Computed values

Formula  Symmetry  Case  Functional  Remark  Result
β-barium metaphosphate  -  V_Ba^{0} defect, Ba-rich  r2SCAN  -  defect formation energy 12.84 eV
wurtzite-derived magnesium germanium nitride  -  Ge_Mg defect  r2SCAN with HSE06 band edges  further charges may be stable  zero-phonon line for hole capture in charge state 0 3.06 eV; lattice reorganization energy λ (h⁺ capture, initial q = 0) 1.10 eV; average vibrational quantum for hole capture by a center of charge 0 48 meV; lower-bound estimate of the Huang–Rhys parameter S for hole trapping in charge state 0 22.8; classical hole capture barrier (q = 0) 0.88 eV; peak photon energy emitted if hole capture by the 0 charge state is radiative 1.96 eV
Ba8HfO24Ti7  #107  -  r2SCAN  -  volume per atom 13.1 Å³ per atom
(10-12)-oriented Al5C3N surface  #194  terminated by a half layer of Al over Al, a half layer of N, C, a half layer of Al and Al  r2SCAN  -  outward relaxation of surface Al atoms relative to the slab center -0.28 Å
CaZn2Sb2  P-3m1  interstitial H  HSE06  -  (+/-) level relative to the valence band maximum 0.16 eV; (+/-) level's depth below the conduction band minimum 0.34 eV
Y2PTe  P63/mmc  (10-10) surface, ending in Te (out of Y2Te) over 2 Y (out of Y2Te) and 2 P  r2SCAN+rVV10  -  work function 3.47 eV
monoclinic ZrO2  P21/c  F on O's site next to Hf on Zr's site  HSE06  -  (+/0) level relative to the valence band maximum 5.09 eV; (+/0) level's depth below the conduction band minimum 0.12 eV
4H-AlN  P63mc  Si on N's site, site 2a at 0 0 0.31  r2SCAN with HSE06 band edges  further charges may be stable  zero-phonon line for hole capture in charge state -1 3.17 eV; lattice reorganization energy λ (h⁺ capture, initial q = -1) 0.67 eV; average vibrational quantum for hole capture by a center of charge -1 77 meV; lower-bound estimate of the Huang–Rhys parameter S for hole trapping in charge state -1 8.7; classical hole capture barrier (q = -1) 2.35 eV; peak photon energy emitted if hole capture by the -1 charge state is radiative 2.50 eV
Mg2SeS  R-3m  F on Se's site, in the growth that favours it most  r2SCAN with HSE06 band edges  -  defect formation enthalpy with the Fermi energy at midgap 0.31 eV
(001)-oriented Al5Ru6W surface  #65  terminated by a half layer of Al over 3 Ru  r2SCAN  -  specific surface energy 2.95 J m-2
palladium sulfate  #9  -  HSE06  -  calculated band gap of the monolayer 3.11 eV
(10-4)-oriented manganese(II) arsenate surface  #14  terminated by a half layer of O over a half layer of O and O  r2SCAN+U  -  local magnetic moment of the topmost Mn atoms 4.13 μB